orthorhombic NiCr$_{2}$O$_{4}$ (nickel chromite) (Ima2, No. 46) by r²SCAN+U => mean net atomic charge of Ni from Bader analysis 1.33 e, mean net atomic charge of Cr from Bader analysis 1.85 e, mean net atomic charge of O from Bader analysis -1.26 e
cubic Cs$_{2}$SeI$_{6}$ (Fm$\bar{3}$m, No. 225) by r²SCAN+rVV10 => mean net atomic charge of Cs from Bader analysis 0.83 e, mean net atomic charge of Se from Bader analysis 0.38 e, mean net atomic charge of I from Bader analysis -0.34 e
NiGe3P4 (I-42m) by r²SCAN => mean net atomic charge of Ni from Bader analysis 0.05 e, mean net atomic charge of Ge from Bader analysis 0.68 e, mean net atomic charge of P from Bader analysis -0.52 e
monoclinic Bi$_{2}$In$_{8}$Au (C2/m, No. 12) by r²SCAN => mean net atomic charge of Au from Bader analysis -1.03 e, mean net atomic charge of In from Bader analysis 0.21 e, mean net atomic charge of Bi from Bader analysis -0.31 e
tetragonal GdSb$_{2}$O$_{4}$I (P4/mmm, No. 123) by r²SCAN => mean net atomic charge of Gd from Bader analysis 2.20 e, mean net atomic charge of Sb from Bader analysis 1.87 e, mean net atomic charge of O from Bader analysis -1.34 e, mean net atomic charge of I from Bader analysis -0.57 e
triclinic C$_{4}$H$_{4}$B$_{2}$N$_{20}$ (P$\bar{1}$, No. 2) by r²SCAN+rVV10 => mean net atomic charge of C from Bader analysis 0.57 e, mean net atomic charge of H from Bader analysis 0.19 e, mean net atomic charge of B from Bader analysis 2.31 e, mean net atomic charge of N from Bader analysis -0.38 e
orthorhombic Al$_{5}$InY$_{6}$ (Immm, No. 71) by r²SCAN => mean net atomic charge of Y from Bader analysis 1.35 e, mean net atomic charge of In from Bader analysis -1.35 e, mean net atomic charge of Al from Bader analysis -1.35 e
monoclinic C$_{15}$H$_{16}$N$_{2}$OS (P2$_{1}$, No. 4) by r²SCAN+rVV10 => mean net atomic charge of C from Bader analysis 0.18 e, mean net atomic charge of H from Bader analysis 0.06 e, mean net atomic charge of O from Bader analysis -1.23 e, mean net atomic charge of N from Bader analysis -1.22 e, mean net atomic charge of S from Bader analysis 0.03 e
monoclinic Ga$_{9}$Pd$_{3}$Ca$_{2}$ (C2/c, No. 15) by r²SCAN => mean net atomic charge of Ca from Bader analysis 1.32 e, mean net atomic charge of Pd from Bader analysis -0.95 e, mean net atomic charge of Ga from Bader analysis 0.02 e
orthorhombic Au$_{5}$PtSc$_{6}$ (Immm, No. 71) by r²SCAN => mean net atomic charge of Sc from Bader analysis 1.66 e, mean net atomic charge of Pt from Bader analysis -1.98 e, mean net atomic charge of Au from Bader analysis -1.60 e
orthorhombic Cu$_{4}$ScY (Immm, No. 71) by r²SCAN => mean net atomic charge of Y from Bader analysis 1.66 e, mean net atomic charge of Sc from Bader analysis 1.59 e, mean net atomic charge of Cu from Bader analysis -0.81 e
orthorhombic RhCaSr$_{3}$ (Ima2, No. 46) by r²SCAN => mean net atomic charge of Sr from Bader analysis 0.82 e, mean net atomic charge of Ca from Bader analysis 0.53 e, mean net atomic charge of Rh from Bader analysis -2.98 e